Calculated properties

formula & symmetry & system & method & remark & result & observed \\
\hline
Ca$_2$Cu$_2$PAs & P-6m2, #187 & - & PET-MAD-S 1.6 (machine-learned potential) & - & incompressibility 69 GPa & - \\
FeAg$_7$ & I4/mmm, #139 & - & DFT (PBEsol) & - & formation energy from the elements 0.19 eV per atom & - \\
GaSF & P3m1, #156 & - & r²SCAN+D3(BJ) & - & volume 19.1 A^3/atom & - \\
MnCoFe$_2$Ni$_2$ & P2/m, #10 & - & PBEsol+SOC & - & N(E) within ~0.2 eV of E$_F$ 1.270 states/eV per atom; largest atomic spin magnetic moment 2.221 Bohr magnetons; maximum absolute site-resolved orbital moment m$_{orb}$ 0.043 Bohr magnetons & - \\
Mn$_2$Co$_5$ & R-3m, #166 & - & DFT (PBEsol) & - & net magnetic moment μ 1.10 μB per atom & - \\
Sc2BiS & R-3m & - & r²SCAN+SOC & - & calculated band gap 0.00 eV & - \\
RuIr$_8$ & I4/mmm, #139 & -1.5% uniaxial strain along [100] & MACE-MPA-0 (machine-learned potential) & - & ΔE vs. the undeformed cell 6.593 meV/atom; uniaxial stress (+ tensile, − compressive) -10.04 GPa & - \\
Ta$_2$OsIr$_2$NiZn$_2$ & C222, #21 & at 15 GPa & DFT (r2SCAN) & - & length of lattice vector a 5.730 Å; lattice constant b 17.12 Å; cell parameter along the c axis 6.733 Å; ρ$_{calc}$ 16.99 g/cm3; nearest-neighbor distance averaged over all atoms 2.608 Å; shortest bond length from Zn to its first coordination sphere 2.591 Å & - \\
Ca$_2$Pb$_3$O$_8$ & C2/m, #12 & - & hybrid DFT (HSE06) & - & calculated E$_g$ (direct) 2.729 eV & - \\
ZrTi$_6$Sn$_4$ & R-3m, #166 & - & hybrid DFT (HSE06) & doubtful: it includes the strain energy of another functional's geometry & formation energy from the elements -0.43 eV per atom & - \\
Hf$_3$PdCoNiAl$_3$ & P-6, #174 & - & DFT (r2SCAN) & - & formation energy from the elements -0.70 eV per atom & - \\
Co$_2$NiGa$_3$ & P4/mmm, #123 & -1.5% biaxial strain in the (001) plane & DFT (r2SCAN) & - & length of lattice vector a 2.736 Å; cell parameter along the c axis 9.309 Å; ρ$_{calc}$ 9.194 g/cm3; nearest-neighbor distance averaged over all atoms 2.472 Å; shortest bond length from Ga to its first coordination sphere 2.463 Å; longest Ga bond length in the first coordination shell 3.203 Å & - \\
stannite Cu2CdSnS4 & I-42m & -0.5% uniaxial strain along [100] & MS0 & - & calculated band gap 0.21 eV & unstrained Cu2CdSnS4 (tetragonal, I-42m): band gap 1.4 eV \\
Sc5PSe4 & I4/m & at 4 GPa & DFT (PBEsol) & - & N(E) within ~0.2 eV of E$_F$ 0.485 states/eV per atom & - \\
InB$_2$N$_2$P & P3m1, #156 & - & hybrid DFT (HSE06) & - & N(E) within ~0.4 eV of E$_F$ 0.029 states/eV per atom & - \\
AgCd$_2$InSe$_4$ & I-42m, #121 & - & DFT (r2SCAN) & - & lowest zone-center optical phonon frequency (negative if imaginary) 30.74 1/cm & - \\
Ge$_2$Te$_5$ & C2/m, #12 & +1.8% shear strain between [100] and [010] & optPBE-vdW & - & ΔE vs. the undeformed cell 0.457 meV/atom; τ 0.240 GPa & - \\
CoNiCu & P4/nmm, #129 & - & DFT (PBEsol) & - & formation energy from the elements 0.01 eV per atom & - \\
Ba2RuFeO6 & Fm-3m & -0.75% uniaxial strain along [111] & hybrid DFT (HSE06) & - & largest atomic spin magnetic moment 4.170 Bohr magnetons & - \\
WNbPt$_2$ & Cmmm, #65 & - & SevenNet-l3i5 (machine-learned potential) & - & lowest zone-center optical phonon frequency (negative if imaginary) 20.36 1/cm & - \\
ZrTi2VC4 & C2/m & - & DFT (r2SCAN) & - & formation energy from the elements -0.86 eV per atom & - \\
V$_4$WRu & P4/mmm, #123 & - & MACE-MPA-0 (machine-learned potential) & - & formation energy from the elements -0.21 eV per atom & - \\
ZnSb$_2$O$_6$ & P-31m, #162 & - & N12 & - & static k value 13.7 & - \\
Ti$_2$VMoC$_4$ & C2/m, #12 & - & hybrid DFT (HSE06) & - & calculated band gap 0.00 eV & - \\